## hexagonal PbS2Zn in P6_3mc, No. 186, constrained to the PbZnSe2 lattice
rVV10 results
nearest-neighbor distance averaged over all atoms: 2.567 angstrom
mean first-shell distance ⟨R⟩ for the S site: 2.484 angstrom